First-principles data

DFT-PBEsol gives In3Al2P5 [I-4m2] an electron band mass of 0.16 mₑ.
DFT-PBE gives GeSi₂N₄ [Pm, No. 6] (-3% uniaxial deformation along [001]) an electron band mass of 0.41 mₑ.
PBEsol+U gives ordered ZnS₀.₅Se₀.₅ [R3m, No. 160] an electron band mass of 0.15 mₑ.
DFT-PBEsol predicts that Na₂Li₂OS [R3m, No. 160] has an electron band mass of 0.38 mₑ.
DFT-PBE gives ordered Mg₀.₅Cd₀.₅S₀.₅Se₀.₅ [R3m, No. 160] an electron band mass of 0.17 mₑ.
r2SCAN+D4 gives AcBr3 [P63/m] an electron band mass of 0.75 mₑ.
DFT-PBEsol gives LuAP (LuAlO₃) [R3c, No. 161] an electron band mass of 0.38 mₑ.
DFT-PBE gives InGa₃Al₂N₆ [P3m1, No. 156] (biaxially strained by +2.25% in the (0001) plane) an electron band mass of 0.17 mₑ.
DFT (LDA) gives MoSeTe [P6̄m2, No. 187] an electron band mass of 0.71 mₑ.
PBE+D3 gives ordered In₀.₇₅Ga₀.₂₅Se [P3m1, No. 156] an electron band mass of 0.08 mₑ.
WC gives ordered Mg₀.₅Cd₀.₅Te [P3m1, No. 156] (biaxially strained by +1.5% in the (0001) plane) an electron band mass of 0.11 mₑ.
DFT (LDA) predicts that titanium dioxide (TiO₂) [P4₂/nmc, No. 137] has an electron band mass of 0.63 mₑ. In experiments on TiO2 (anatase, I41/amd), the electron mass is 1 m_e (approximate).
DFT-PBE predicts that Mg₂Cd₄S₅Se [P3m1, No. 156] has an electron band mass of 0.16 mₑ.
DFT-PBE predicts that Sn₃MgO₄ [Amm2, No. 38] has an electron band mass of 0.31 mₑ.
DFT-PBEsol gives Y₂Sc₂AlN₅ [Cm, No. 8] an electron band mass of 0.26 mₑ.
DFT (LDA) gives GeSb₂S₂Te₂ [R3m, No. 160] (+3% biaxial (0001) strain at constant perpendicular cell length) (remark: doubtful) an electron band mass of 0.33 mₑ.
DFT-PBE gives In₃V₃N₈ [Pm, No. 6] (+3.6% biaxial (001) strain at constant perpendicular cell length) (remark: doubtful) an electron band mass of 1.89 mₑ.
r2SCAN+rVV10 predicts that LiCH₃O₃ [Pna2₁, No. 33] (biaxially strained by -1.5% in the (001) plane) has an electron band mass of 2.60 mₑ.
DFT-r2SCAN predicts that strontium zirconate (SrZrO₃) [P6₃/mmc, No. 194] has an electron band mass of 0.66 mₑ.
DFT (LDA) predicts that PbCdCl4 [P2/m] has an electron band mass of 0.67 mₑ.
DFT-r2SCAN predicts that K₃Cl₂I [P6̄m2, No. 187] (at a pressure of 4 GPa) has an electron band mass of 0.43 mₑ.
r2SCAN+rVV10 predicts that GeBi₃SbTe₇ [P3m1, No. 156] has an electron band mass of 0.18 mₑ.
optB86b-vdW predicts that ordered Ge₀.₁₂₅Si₀.₈₇₅ [Amm2, No. 38] (biaxially strained by -1% in the (100) plane) (remark: doubtful) has an electron band mass of 0.27 mₑ.
DFT-r2SCAN predicts that zinc-blende aluminum phosphide [F4̄3m, No. 216] (+2.4% uniaxial deformation along [110]) (remark: doubtful: the result may have an error that comes from the set-up or the analysis) has an electron band mass of 0.34 mₑ.